geikielite (MgTiO3) (R-3), Fe substituting for Mg, 1 in 8 by r2SCAN+rVV10 -> total spin magnetic moment of the cell 4 μB, maximum atom-resolved spin moment 3.559 μB
SnS2 (No. 166), manganese replacing tin (Mn_{Sn}) (site 2 of 2), 1 out of 12 by r2SCAN+rVV10 -> total spin magnetic moment of the cell 3 μB, maximum atom-resolved spin moment 3.240 μB
Rb2AgCoCl6 (Fm-3m), neutral Ag vacancy, 40-atom cell by r²SCAN (remark: doubtful: the moment doesn't fit the electron count, so bands are partly filled on this k-mesh) -> total spin magnetic moment of the cell 12.72 μB, maximum atom-resolved spin moment 2.815 μB
C40 CrSi2 (No. 180), iron replacing silicon (Fe_{Si}), 1 out of 18 by r²SCAN -> total spin magnetic moment of the cell 6 μB, maximum atom-resolved spin moment 2.799 μB
VMoO5 (No. 85), iron replacing vanadium (Fe_{V}), 1 out of 4 by optB88-vdW (remark: doubtful: the moment doesn't fit the electron count, so bands are partly filled on this k-mesh) -> total spin magnetic moment of the cell 6.838 μB, maximum atom-resolved spin moment 3.786 μB
Sr2CaO3 (No. 70), sodium replacing calcium (Na_{Ca}), 1 out of 4 by BLYP -> total spin magnetic moment of the cell 0.910 μB, maximum atom-resolved spin moment 0.114 μB
α-As2Te3 (C2/m), Ta substituting for As (6-fold site), 1 in 12 by rVV10 (remark: doubtful) -> total spin magnetic moment of the cell 0.243 μB, maximum atom-resolved spin moment 0.114 μB
KCuTe (No. 194), cadmium replacing copper (Cd_{Cu}), 1 out of 8 by BEEF-vdW (remark: doubtful: the moment doesn't fit the electron count, so bands are partly filled on this k-mesh) -> total spin magnetic moment of the cell 0.555 μB, maximum atom-resolved spin moment 0.061 μB
Fe2AlGe (No. 225), silicon replacing germanium (Si_{Ge}), 1 out of 8 by r2SCAN+rVV10 (remark: doubtful) -> total spin magnetic moment of the cell 2.385 μB
SrRu2O6 (No. 162), carbon replacing oxygen (C_{O}), 16.7% C doping by r²SCAN (remark: doubtful) -> total spin magnetic moment of the cell 0.198 μB, maximum atom-resolved spin moment 0.065 μB
MnRhAsO (No. 129), neutral rhodium vacancy defect (v_{Rh}), supercell size: 32 atoms by HISS -> total spin magnetic moment of the cell 0.001 μB, maximum atom-resolved spin moment 4.245 μB
Mg4SnSiO8 (No. 156), neutral magnesium vacancy defect (v_{Mg}) (site 2 of 2), supercell size: 42 atoms by AM05 -> total spin magnetic moment of the cell 2 μB, maximum atom-resolved spin moment 0.381 μB
ScAs3S6 (No. 11), silicon replacing arsenic (Si_{As}) (site 3 of 3), 1 out of 12 by optB88-vdW -> total spin magnetic moment of the cell 0.979 μB, maximum atom-resolved spin moment 0.256 μB
MnGa4 (No. 229), aluminum replacing manganese (Al_{Mn}), 1 out of 8 by r2SCAN+rVV10 (remark: doubtful) -> total spin magnetic moment of the cell 1.194 μB
ilmenite-type ZnGeO3, niobium replacing germanium (Nb_{Ge}), 1 out of 8 by mBEEF -> total spin magnetic moment of the cell 0.926 μB, maximum atom-resolved spin moment 0.696 μB
MgLa3AlS7 (No. 173), chlorine replacing sulfur (Cl_{S}) (site 3 of 3), 1 out of 14 by DD-r2SCANH (remark: doubtful) -> total spin magnetic moment of the cell 0.250 μB, maximum atom-resolved spin moment 0.045 μB